gaseous SbCl2(NEt2), name: dichloro(diethylamido)antimony / CCSD(T)//ωB97X-D3(BJ) (remark: not checked against measurements) / vertical ionization energy: 8.61 eV / adiabatic electron affinity: 1.42 eV / anion vertical detachment energy: 2.94 eV
a bilayer of PtSSe (Se-Pt-S from the bottom) on GaS in AbbA CaB stacking, sites lettered from the bottom, anions in capitals, strained to a common lattice / optB86b-vdW (remark: not checked against measurements) / valence band maximum relative to the vacuum above: -6.485 eV / conduction band minimum relative to the vacuum above: -4.981 eV
nitrogen on the oxygen site near the interface of a-HfO$_2$ on a-InGaZn$_4$O$_7$, d = 0.7 Å from interface 2 into a-HfO$_2$, local coordination 3 × Hf / HSE06 (remark: one site in one model; this method missed its lab check) / isotropic N-14 hyperfine coupling of the atom with the most spin (charge state +2): 17.8 MHz
Pd$_2$Si (space group P$\bar{6}$2m), vacancy-mediated migration of copper, substitutional on the Pd site, paired with V_Pd / r2SCAN (remark: not checked against measurements; activation energies built on it missed their lab check) / migration barrier (along [001]): 0.90 eV / upper bound on the migration barrier (in all three dimensions): 0.94 eV / top of the highest hop in which the guest moves (above the lowest guest-vacancy pair): 0.85 eV
WSSe bilayer sliding from AbA BcB to AbA CaC stacking, lower layer S-W-Se and upper layer Se-W-S from the bottom, under a normal load of 4 GPa, stacking sequence read from the bottom, uppercase = anion / optB86b-vdW (remark: not checked against measurements; sensitive to the choice of valence shells) / energy of a shear domain wall (Frenkel-Kontorova model): 1.485 eV/nm / energy of a tensile domain wall (Frenkel-Kontorova model): 2.338 eV/nm / width of a tensile domain wall (Frenkel-Kontorova model): 4.27 nm
gaseous AlMe3(AsH3), name: (arsine)trimethylaluminium / G0W0@ωB97X-D3(BJ)//ωB97X-D3(BJ) / binding energy of occupied level 1 (counted from the highest, with levels of like energy grouped): 9.5 eV
third transition state in the aqueous cleavage of the Si-O bond of Si(OSiH3)2(CH3)-OSiH3 (a cluster model of a low-k organosilicate) by HF with H3O⁺, 3 further explicit waters, etchant at 1 mol/L, its parts already together, associative path; at this point: Si-O breaks / ωB97M-V/SMD//B3LYP-D4 / Si-O Wiberg bond order (bond to the leaving group): 0.23 / intrinsic atomic orbital charge on the central Si: 1.81 e / intrinsic atomic orbital charge on the leaving O: -0.86 e
rock-salt MgO, substitutional mercury impurity at the magnesium site (HgMg), charge -1, spin 1/2, about Oh symmetry, nucleus: Mg with 6 O at 2.10 to 2.13 Å, 2.97 Å from the atom with the most spin, mean of 12 alike / HSE06 (remark: the isotropic part lacks core polarization) / principal ²⁵Mg hyperfine value (smallest in size): -1.20 MHz / principal ²⁵Mg hyperfine value (middle in size): -1.24 MHz / principal ²⁵Mg hyperfine value (largest in size): -1.56 MHz